Formula  Space group  Case  Method  Remark  Result
ferroelectric orthorhombic HfO₂  -  palladium substitutional on hafnium, in the growth regime where the defect forms most readily  r2SCAN with HSE06 band edges  -  formation energy with Fermi level at valence band top (charge +2) 1.01 eV; formation energy with Fermi level at valence band top (charge +1) 1.23 eV; formation energy with Fermi level at valence band top (charge 0) 2.05 eV; formation energy with Fermi level at valence band top (charge -1) 4.17 eV; formation energy with Fermi level at valence band top (charge -2) 7.09 eV; formation energy with Fermi level at valence band top (charge -3) 11.00 eV
HfZr3O8  I-42m  Nb on Zr's site, site 4d at 0 0.5 0.25, in the growth that favours it most  r2SCAN with HSE06 band edges  -  formation energy with Fermi level at valence band top (charge +1) -3.78 eV; formation energy with Fermi level at valence band top (charge 0) 0.47 eV; formation energy with Fermi level at valence band top (charge -1) 5.13 eV
ordered AlSb₀.₂₅As₀.₇₅  P4̄3m  manganese substitutional on aluminum, in the growth regime where the defect forms most readily  r2SCAN+rVV10 with HSE06 band edges  -  formation energy with Fermi level at valence band top (charge +1) 1.25 eV; formation energy with Fermi level at valence band top (charge 0) 1.22 eV
Ba2Y2O5  C2/m  Mn on Y's site, in the growth that favours it most  r2SCAN with HSE06 band edges  further charges may be stable  formation energy with Fermi level at valence band top (charge +2) -1.13 eV; formation energy with Fermi level at valence band top (charge +1) 0.03 eV; formation energy with Fermi level at valence band top (charge 0) 1.89 eV